Crystal  Space group  Case  Functional  Remark  Result
Pt2InSb (platinum indium antimonide)  Pmn21  in the unit cell of Pt2InAs  r²SCAN  -  density of states within about 0.2 eV of the Fermi level 0.290 states/eV per atom
PtTe (platinum telluride)  R-3m  biaxially strained by +2% in the (0001) plane, cell otherwise fixed  GGA-PBEsol  -  density of states within about 0.2 eV of the Fermi level 0.493 states/eV per atom; mean Fermi velocity 7.709 10⁵ m/s
SnMoO4F2  Pmmm  at 2 GPa  TPSS  -  density of states within about 0.2 eV of the Fermi level 0.235 states/eV per atom
PbVCSn  P3m1  -  GGA-PBE  -  density of states within about 0.2 eV of the Fermi level 0.811 states/eV per atom; mean Fermi velocity 2.512 10⁵ m/s; spin polarisation near the Fermi level 41.86 %; largest spin moment on one atom 1.472 μB
Ni  Im-3m  at 5 GPa  DFT-LDA  -  density of states within about 0.2 eV of the Fermi level 1.778 states/eV per atom; mean Fermi velocity 2.988 10⁵ m/s
NbPBr  P-6m2  +1.5% biaxial strain in the (0001) plane, other dimensions held  rev-vdW-DF2  doubtful  density of states within about 0.2 eV of the Fermi level 0.435 states/eV per atom
Cd5Ga3 intermetallic  Pmmm  -  vdW-DF-C09  doubtful  density of states within about 0.2 eV of the Fermi level 0.339 states/eV per atom
NbMoS4  -  sheet, +1% uniaxial strain in its plane, at right angles to a shortest lattice vector  GFN1-xTB (tight binding)  -  density of states within about 0.2 eV of the Fermi level 0.860 states/eV per atom; energy relative to the unstrained cell 0.740 meV/atom; uniaxial stress, positive in tension 0.647 N/m
Si  Pm-3m  -  DFT-LDA  -  density of states within about 0.2 eV of the Fermi level 0.415 states/eV per atom; mean Fermi velocity 13.35 10⁵ m/s
TaSe2 (tantalum selenide)  -  sheet, in the unit cell of VSe2  GGA-PBE  -  density of states within about 0.2 eV of the Fermi level 0.624 states/eV per atom
Ti3PdSi4 (titanium palladium silicide)  Pm  -  DFT-LDA  -  density of states within about 0.2 eV of the Fermi level 0.693 states/eV per atom
CaCu5-type SrCu5  P6/mmm  -  r²SCAN+D3(BJ)  -  density of states within about 0.2 eV of the Fermi level 0.454 states/eV per atom